First-principles data

## GeB4O7 (Pmn21, No. 31), start: r²SCAN, carriers: holes
G0W0@r2SCAN results
hole mass by G0W0, in the lightest direction: 1.90 mₑ
hole mass by G0W0, in the heaviest direction: 2.64 mₑ
assured density-of-states mass of the holes by G0W0: 2.31 mₑ
complexity factor of the holes by G0W0: 1.1
assured complexity factor of the holes by G0W0: 1.1

## Ga2MgN2 (R-3m, No. 166), start: r²SCAN, carriers: holes
G0W0@r2SCAN results
hole mass by G0W0, in the lightest direction: 0.18 mₑ
hole mass by G0W0, in the heaviest direction: 5.96 mₑ
assured density-of-states mass of the holes by G0W0: 1.96 mₑ
complexity factor of the holes by G0W0: 7.7
assured complexity factor of the holes by G0W0: 7.7

## SrIn2AsP (P63mc), start: r²SCAN, carriers: holes
G0W0@r2SCAN results
hole mass by G0W0, in the lightest direction: 0.07 mₑ
hole mass by G0W0, in the heaviest direction: 0.56 mₑ
assured density-of-states mass of the holes by G0W0: 0.27 mₑ
complexity factor of the holes by G0W0: 2.0
assured complexity factor of the holes by G0W0: 2.0

## RuP4 (P41212), start: r²SCAN, carriers: holes
G0W0@r2SCAN results
hole mass by G0W0, in the lightest direction: 0.56 mₑ
hole mass by G0W0, in the heaviest direction: 1.38 mₑ
assured density-of-states mass of the holes by G0W0: 1.19 mₑ
complexity factor of the holes by G0W0: 3.4
assured complexity factor of the holes by G0W0: 1.2

## ilmenite SnTiO3, start: r²SCAN, carriers: holes
G0W0@r2SCAN results
hole mass by G0W0, in the lightest direction: 0.52 mₑ
hole mass by G0W0, in the heaviest direction: 0.52 mₑ
assured density-of-states mass of the holes by G0W0: 0.51 mₑ
complexity factor of the holes by G0W0: 1.0
assured complexity factor of the holes by G0W0: 1.0

## InZnSbTe (R3m, No. 160), start: r²SCAN, carriers: holes
G0W0@r2SCAN results
hole mass by G0W0, in the lightest direction: 0.13 mₑ
hole mass by G0W0, in the heaviest direction: 1.14 mₑ
assured density-of-states mass of the holes by G0W0: 0.23 mₑ
complexity factor of the holes by G0W0: 1.4
assured complexity factor of the holes by G0W0: 1.4

## In4Ca2As3P (P3m1, No. 156), start: r²SCAN, carriers: holes
G0W0@r2SCAN results
hole mass by G0W0, in the lightest direction: 0.08 mₑ
hole mass by G0W0, in the heaviest direction: 0.78 mₑ
assured density-of-states mass of the holes by G0W0: 0.36 mₑ
complexity factor of the holes by G0W0: 2.5
assured complexity factor of the holes by G0W0: 2.5

## chalcopyrite zinc germanium arsenide (I-42d, No. 122), start: r²SCAN, carriers: holes
G0W0@r2SCAN results
hole mass by G0W0, in the lightest direction: 0.28 mₑ
hole mass by G0W0, in the heaviest direction: 0.37 mₑ
assured density-of-states mass of the holes by G0W0: 0.33 mₑ
complexity factor of the holes by G0W0: 1.0
assured complexity factor of the holes by G0W0: 1.0

## MgAs2O4 (P42/mbc, No. 135), start: r²SCAN, carriers: holes
G0W0@r2SCAN results
hole mass by G0W0, in the lightest direction: 1.17 mₑ
hole mass by G0W0, in the heaviest direction: 2.62 mₑ
assured density-of-states mass of the holes by G0W0: 3.49 mₑ
complexity factor of the holes by G0W0: 3.9
assured complexity factor of the holes by G0W0: 2.9

## AlGeO3 (P63/mcm, No. 193), start: r²SCAN, carriers: holes
G0W0@r2SCAN results
hole mass by G0W0, in the lightest direction: 0.32 mₑ
hole mass by G0W0, in the heaviest direction: 1.64 mₑ
assured density-of-states mass of the holes by G0W0: 0.90 mₑ
complexity factor of the holes by G0W0: 1.5
assured complexity factor of the holes by G0W0: 1.5

## ZnCdSbAs (P212121, No. 19), start: r²SCAN, carriers: holes
G0W0@r2SCAN results
hole mass by G0W0, in the lightest direction: 0.16 mₑ
hole mass by G0W0, in the heaviest direction: 0.45 mₑ
assured density-of-states mass of the holes by G0W0: 0.25 mₑ
complexity factor of the holes by G0W0: 1.0
assured complexity factor of the holes by G0W0: 1.0

## ScGeSe3 (R-3, No. 148), start: r²SCAN, carriers: holes
G0W0@r2SCAN results
hole mass by G0W0, in the lightest direction: 1.11 mₑ
hole mass by G0W0, in the heaviest direction: 2.00 mₑ
assured density-of-states mass of the holes by G0W0: 1.10 mₑ
complexity factor of the holes by G0W0: 2.3
assured complexity factor of the holes by G0W0: 1.7

## ScSbTe3 (R3m), start: r²SCAN, carriers: holes
G0W0@r2SCAN results
hole mass by G0W0, in the lightest direction: 0.26 mₑ
hole mass by G0W0, in the heaviest direction: 0.29 mₑ
assured density-of-states mass of the holes by G0W0: 0.38 mₑ
complexity factor of the holes by G0W0: 1.7
assured complexity factor of the holes by G0W0: 1.7

## Ta3HfLaCa3O14 (R-3m, No. 166), start: r²SCAN, carriers: holes
G0W0@r2SCAN results
hole mass by G0W0, in the lightest direction: 1.23 mₑ
hole mass by G0W0, in the heaviest direction: 5.24 mₑ
assured density-of-states mass of the holes by G0W0: 2.74 mₑ
complexity factor of the holes by G0W0: 1.1
assured complexity factor of the holes by G0W0: 1.1

## SiC (P63), start: r²SCAN, carriers: holes
G0W0@r2SCAN results
hole mass by G0W0, in the lightest direction: 0.44 mₑ
hole mass by G0W0, in the heaviest direction: 3.58 mₑ
assured density-of-states mass of the holes by G0W0: 1.47 mₑ
complexity factor of the holes by G0W0: 1.6
assured complexity factor of the holes by G0W0: 1.6

## beryllium aluminate (Pnma, No. 62), start: r²SCAN, carriers: holes
G0W0@r2SCAN results
hole mass by G0W0, in the lightest direction: 0.78 mₑ
hole mass by G0W0, in the heaviest direction: 3.52 mₑ
assured density-of-states mass of the holes by G0W0: 2.15 mₑ
complexity factor of the holes by G0W0: 1.6
assured complexity factor of the holes by G0W0: 1.6